Simulation summary

HSE06 gives BaCuAl3N4 (No. 2) a volume per atom of 12.1 Å³ per atom. r²SCAN+rVV10 predicts that Ge17P6Te3 (No. 167) has a volume per atom of 21.4 Å³ per atom. r2SCAN predicts that Ca2Rh2Al (No. 71) has a volume per atom of 20.4 Å³ per atom. r2SCAN predicts that KSrB3O6 (C2221) has a volume per atom of 14.8 Å³ per atom. r²SCAN+rVV10 predicts that Rb2Sc6Te9 (P63/mcm) has a volume per atom of 32.5 Å³ per atom. r2SCAN predicts that BPH (No. 164) has a volume per atom of 11.9 Å³ per atom. r2SCAN predicts that Al2Te3 (No. 9) has a volume per atom of 32.7 Å³ per atom. r2SCAN gives CsTh2Te3 (P63/mmc) a volume per atom of 38.9 Å³ per atom.